When V_Zn in α-zinc diphosphide is calculated with r2SCAN with HSE06 band edges (remark: further charges may be stable), the zero phonon line (electron capture at charge -1) is 1.11 eV, the relaxation energy (electron capture at charge -1) is 0.14 eV, the mean phonon energy (electron capture at charge -1) is 27 meV, the lower bound on the Huang Rhys factor (electron capture at charge -1) is 5.2, the classical barrier to nonradiative capture (electron capture at charge -1) is 1.67 eV and the emission peak if radiative (electron capture at charge -1) is 0.97 eV.
When sodium manganese pyrophosphate (Na2MnP2O7) (No. 2) is calculated with r2SCAN+U, the magnetic moment is 0.0 μB per atom.
We ran r2SCAN with HSE06 band edges on In on Si's site in β-Si3N4 (P63/m) (remark: further charges may be stable) and found that its unpaired electrons (charge 0) is 1 and its unpaired electrons (charge -1) is 0.00.
We ran r2SCAN+rVV10 with HSE06 band edges on Mg on Sc's site in Sr3ScP3 (P21/c) (in the growth that favours it most) and found that its formation energy with Fermi level in mid gap is 0.54 eV.
We ran DD-RSH-CAM on H_i in yttrium orthovanadate (YVO4) (No. 63) and found that its transition level above valence band (+1/0) is 3.30 eV and its transition level below conduction band (+1/0) is 3.50 eV.
When the Bi3AsSe3(001) surface (No. 11) (BiSe termination above Se, from the bulk band edges) is calculated with HSE06, the electron affinity is 4.4 eV.
We ran HSE06 on a configurationally random alloy of Ga1.75Y0.25Se3 (No. 9) (remark: The cell didn't keep the structure that is given, since its atoms moved up to 1.1 Å from their sites, so its values are those of a distorted form) and found that its calculated band gap with spin-orbit coupling is 2.05 eV.
When Cl_S in Ge2P2S6 (No. 7) (position 2a, x/a = 0.48, y/b = 0.45, z/c = 0.28) is calculated with r2SCAN+rVV10 with HSE06 band edges, the transition level above valence band (+1/-1) is 1.31 eV and the transition level below conduction band (+1/-1) is 1.58 eV.
We ran r2SCAN on Hf3BN2 (No. 71) and found that its states at Fermi level with spin-orbit coupling is 0.21 per eV per atom and its cohesive energy with spin-orbit coupling is 7.21 eV/atom.
When Sc_W in scandium tungstate (Sc2W3O12) (No. 60) (8d site (0.14, 0.4, 0.38)) is calculated with DD-RSH-CAM, the transition level above valence band (-2/-3) is 5.23 eV and the transition level below conduction band (-2/-3) is 3.02 eV.
When a configurationally random alloy of HgSe0.738Te0.262 (No. 154) is calculated with r2SCAN+rVV10, the formation energy is -0.2 eV per atom.
We ran HSE06 on the YAlCO(11-20) surface (No. 186) (YAlCO termination above YAlCO, from the bulk band edges) and found that its ionization energy is 3.9 eV.
When the (10-10) surface of Zr (P63/mmc) (ending in half a plane of Zr over Zr) is calculated with r2SCAN, the tensile surface stress averaged over directions is 1.7 N/m.
When the AgVOF4(100) surface (No. 14) (F (out of VF) termination above 2 F, V (out of VF) and AgO, from the bulk band edges) is calculated with r2SCAN, the electron affinity is 6.3 eV.
We ran r2SCAN on the (110) surface of Sc2Rh5AlB2 (P4/mbm) (ending in half a plane of Al over ScRh2) and found that its outer atoms move out from slab middle (Al) is -0.22 Å.
We ran r2SCAN on a configurationally random alloy of BaFe1.5Ir0.5P2 (No. 139) and found that its volume is 19 Å³ per atom.
We ran r2SCAN on the (11-20) surface of La3CuSnS7 (P63) (ending in La over La and 2 S) and found that its filled surface states above valence top is 0.42 eV, its empty surface states below conduction bottom is 0.46 eV and its tensile surface stress averaged over directions is 0.4 N/m.
We ran r2SCAN+rVV10 with HSE06 band edges on interstitial N in alpha-TiNI (Pmmn) (in equilibrium with the phases into which the crystal would decompose) (remark: further charges may be stable) and found that its formation energy with Fermi level in mid gap is 2.46 eV.
When the Bi2Te3-type indium(III) telluride(10-14) surface (No. 166) (Te termination above In, Te, Te and In) is calculated with r2SCAN+rVV10, the work function is 5.5 eV.
When a vanadium dopant on a Pr site in NaPrTe2 (No. 227) is calculated with r2SCAN+rVV10 with HSE06 band edges, the zero phonon line (electron capture at charge 0) is 0.83 eV, the relaxation energy (electron capture at charge 0) is 0.29 eV, the mean phonon energy (electron capture at charge 0) is 14 meV, the lower bound on the Huang Rhys factor (electron capture at charge 0) is 20.6, the classical barrier to nonradiative capture (electron capture at charge 0) is 0.25 eV and the emission peak if radiative (electron capture at charge 0) is 0.54 eV.
We ran r2SCAN+rVV10 with HSE06 band edges on Cu on Tl's site in TlCuThSe3 (Cmcm) and found that its transition level above valence band (0/-2) is 2.12 eV and its transition level below conduction band (0/-2) is 0.14 eV.
We ran r2SCAN+rVV10 with HSE06 band edges on Mg vacancy in Mg2Cd3Se5 (I-4m2) (in the growth that favours it most) and found that its formation energy with Fermi level at valence band top (charge +4) is 2.01 eV, its formation energy with Fermi level at valence band top (charge +3) is 1.46 eV, its formation energy with Fermi level at valence band top (charge +2) is 1.35 eV, its formation energy with Fermi level at valence band top (charge +1) is 2.22 eV, its formation energy with Fermi level at valence band top (charge 0) is 2.60 eV and its formation energy with Fermi level at valence band top (charge -1) is 3.00 eV.
When the Zr5In2C3(0001) surface (No. 166) (Zr termination above C and, on the other side, In termination above Zr and C) is calculated with r2SCAN, the mean surface energy is 1.70 J/m² and the mean tensile surface stress averaged over directions is 1.9 N/m.
When P_Ga in wurtzite gallium phosphide (No. 186) (at the chemical potential limit most favorable to the defect) is calculated with r2SCAN with HSE06 band edges, the formation energy with Fermi level in mid gap is 1.94 eV.